Calculated properties

compound, space group, functional, remark, highest-frequency Γ mode without LO–TO splitting [cm⁻¹]
CaRuO3, R-3c, GGA-PBEsol, without LO-TO splitting, 641
CoNi2Al2, R-3m, GGA-PBEsol, without LO-TO splitting, 379
Zr3RuRh2, P-3m1, GGA-PBEsol, without LO-TO splitting, 192
Ta2WCu, P4/mmm, PET-OMat-S (machine-learned potential), without LO-TO splitting, 188
Sc2Ni3Si, P63/mmc, PET-OMat-S (machine-learned potential), without LO-TO splitting, 377
RbCo3O6, C2/m, PET-OMat-S (machine-learned potential), without LO-TO splitting, 572
Sc3CoIn2, P4/mmm, GGA-PBEsol, without LO-TO splitting, 268
Cr2NbMoN4, P3m1, GGA-PBEsol, without LO-TO splitting, 638
Zr2GaN, R3m, SevenNet-l3i5 (machine-learned potential), without LO-TO splitting, 440
Rb2CuAuCl6, I4/mmm, GGA-PBEsol, without LO-TO splitting, 364
HfTa2MoC4, C2/m, GGA-PBEsol, without LO-TO splitting, 694
Sc5In4Ga, P4/mmm, SevenNet-0 (machine-learned potential), without LO-TO splitting, 137
InGaS2Se, Cm, PET-OMat-S+D3(BJ) (machine-learned potential), without LO-TO splitting, 319
Hg2Zn2SeTe3, P3m1, GGA-PBEsol, without LO-TO splitting, 187
TlCdSbBr6, P312, GGA-PBEsol, without LO-TO splitting, 166
Y4AuCu2Zn, R-3m, GGA-PBEsol, without LO-TO splitting, 164
Zr6C3O2, C2/m, GGA-PBEsol, without LO-TO splitting, 628
Ca3Mg4, I4/mmm, GGA-PBEsol, without LO-TO splitting, 218
Y3Au2Ga, P4/mmm, PET-OMat-S (machine-learned potential), without LO-TO splitting, 153
CaRuRhAs2, I-4m2, GGA-PBEsol, without LO-TO splitting, 269
AgCuTl2Cl6, I4/mmm, SevenNet-0 (machine-learned potential), without LO-TO splitting, 287
HfPdCu, I4mm, GGA-PBEsol, without LO-TO splitting, 197
TiSiC2, P3m1, MACE-MPA-0+D3(BJ) (machine-learned potential), without LO-TO splitting, 662
Fe2Co2PtNi, P-3m1, PET-OMat-S (machine-learned potential), without LO-TO splitting, 267